Calculated properties

formula	space group	case	functional	theoretical bandgap [eV]
Sr2SiO4	Fddd	(001) face, 12.9 Å slab	r2SCAN	4.11